DFT results

DFT (PBEsol) predicts that SiGe9 [Imm2] has a ΔHf of 0.01 eV atom⁻¹.